Simulation summary

Al₉Si₂O₁₆(BO₃) in Cm, no. 8 was studied in r²SCAN, where its theoretical density equals 3.12 g/cm3, its E_hull (compound itself excluded from the hull) equals 12 meV per atom and its energy of cohesion equals 6.48 eV/atom. the Hf-Co-Ga compound Hf₃Co₈Ga in R3m, no. 160 was studied in r²SCAN, where its theoretical density equals 11.25 g/cm3, its E_hull (compound itself excluded from the hull) equals 58 meV per atom, its energy of cohesion equals 5.23 eV/atom and its total DOS at the Fermi energy equals 0.87 per eV per atom. the Rh-Ag compound RhAg₈ in I4/mmm, no. 139 was studied in r²SCAN, where its theoretical density equals 10.59 g/cm3, its E_hull (compound itself excluded from the hull) equals 76 meV per atom, its energy of cohesion equals 3.08 eV/atom and its total DOS at the Fermi energy equals 0.35 per eV per atom. La₃Ga₃Al₂SnO₁₄ in P321, no. 150 was studied in r²SCAN, where its theoretical density equals 5.62 g/cm3, its E_hull (compound itself excluded from the hull) equals 17 meV per atom and its energy of cohesion equals 5.98 eV/atom. W3MoS8 in P-6m2 was studied in r²SCAN+rVV10, where its theoretical density equals 6.91 g/cm3, its E_hull (compound itself excluded from the hull) equals 0 meV per atom and its energy of cohesion equals 5.59 eV/atom. LiTaO₂ (lithium tantalum oxide) in P6₃/mmc, no. 194 was studied in r²SCAN, where its theoretical density equals 9.63 g/cm3, its E_hull (compound itself excluded from the hull) equals -28 meV per atom and its energy of cohesion equals 6.39 eV/atom. NaZnAs (sodium zinc arsenide) in P4/nmm, no. 129 was studied in r²SCAN, where its theoretical density equals 4.48 g/cm3, its E_hull (compound itself excluded from the hull) equals -94 meV per atom and its energy of cohesion equals 2.35 eV/atom. HfV2Ga4 in I4/mmm was studied in r²SCAN, where its theoretical density equals 8.65 g/cm3, its E_hull (compound itself excluded from the hull) equals -44 meV per atom, its energy of cohesion equals 4.31 eV/atom and its total DOS at the Fermi energy equals 0.17 per eV per atom. Within r²SCAN, the Ca-Pd-Sn compound CaPdSn₃ in I4mm, no. 107 (spin-unpolarized) is found to have a theoretical density of 6.54 g/cm3, an energy of cohesion of 3.68 eV/atom and a total DOS at the Fermi energy of 0.29 per eV per atom. Within r²SCAN+U, Ba2NiUO6 in Fm-3m is found to have a theoretical density of 7.61 g/cm3 and an E_hull (compound itself excluded from the hull) of -11 meV per atom. Within r²SCAN, Bi₂Mg₄O₉ (bismuth magnesium oxide) in P-3c1, no. 165 is found to have a theoretical density of 6.35 g/cm3, an E_hull (compound itself excluded from the hull) of -8 meV per atom and an energy of cohesion of 4.50 eV/atom. Within r²SCAN, Rb₂Al₂O(OH)₆ in Aea2, no. 41 is found to have a theoretical density of 2.82 g/cm3, an E_hull (compound itself excluded from the hull) of -10 meV per atom and an energy of cohesion of 4.41 eV/atom. B2 ScCd in Pm-3m was studied in r²SCAN, where its theoretical density equals 5.98 g/cm3, its E_hull (compound itself excluded from the hull) equals -66 meV per atom, its energy of cohesion equals 2.87 eV/atom and its total DOS at the Fermi energy equals 0.81 per eV per atom. Within r²SCAN+rVV10, NaHoCl₄ (sodium holmium chloride) in P2/c, no. 13 is found to have a theoretical density of 3.46 g/cm3 and an E_hull (compound itself excluded from the hull) of 9 meV per atom. Experimentally, Na2BeF4 (Pnma) has a density of 2.47 g/cm³ (orthorhombic, 298 K). gamma-Na2BeF4 in Pnma was studied in r²SCAN+rVV10, where its theoretical density equals 2.58 g/cm3, its E_hull (compound itself excluded from the hull) equals -25 meV per atom and its energy of cohesion equals 4.66 eV/atom. Within r²SCAN, Ba₅Y₈Mn₄O₂₁ (barium yttrium manganese oxide) in I4/m, no. 87 is found to have a theoretical density of 5.89 g/cm3, an E_hull (compound itself excluded from the hull) of 9 meV per atom and an energy of cohesion of 6.25 eV/atom. Within r²SCAN+rVV10, CsNaPbO₃ (cesium sodium lead oxide) in C2/c, no. 15 is found to have a theoretical density of 6.33 g/cm3, an E_hull (compound itself excluded from the hull) of 43 meV per atom and an energy of cohesion of 3.68 eV/atom. Within r²SCAN, NaGeN in P6₃mc, no. 186 is found to have a theoretical density of 4.30 g/cm3, an E_hull (compound itself excluded from the hull) of 61 meV per atom and an energy of cohesion of 3.48 eV/atom. Within r²SCAN, the Rh-Pd-Sn compound RhPdSn in Pnma, no. 62 is found to have a theoretical density of 11.19 g/cm3, an E_hull (compound itself excluded from the hull) of -6 meV per atom, an energy of cohesion of 4.73 eV/atom and a total DOS at the Fermi energy of 0.58 per eV per atom. Within r²SCAN, CoNi2Sn4 in C2/m is found to have a theoretical density of 8.76 g/cm3, an E_hull (compound itself excluded from the hull) of 47 meV per atom, an energy of cohesion of 3.94 eV/atom and a total DOS at the Fermi energy of 0.50 per eV per atom. Within r²SCAN, the Ti-Pt-In compound Ti₆PtIn in Fm-3m, no. 225 is found to have a theoretical density of 7.26 g/cm3, an E_hull (compound itself excluded from the hull) of 114 meV per atom, an energy of cohesion of 4.85 eV/atom and a total DOS at the Fermi energy of 1.11 per eV per atom. T2-MgAl₂C₂ in P-3m1, no. 164 was studied in r²SCAN+rVV10, where its theoretical density equals 2.99 g/cm3, its E_hull (compound itself excluded from the hull) equals -40 meV per atom and its energy of cohesion equals 5.14 eV/atom. MnGa₂F₆ (manganese gallium fluoride) in Pnma, no. 62 was studied in r²SCAN+U, where its theoretical density equals 3.92 g/cm3 and its E_hull (compound itself excluded from the hull) equals 74 meV per atom. K2LiVO4 in C2/m was studied in r²SCAN, where its theoretical density equals 2.76 g/cm3, its E_hull (compound itself excluded from the hull) equals -13 meV per atom and its energy of cohesion equals 4.86 eV/atom.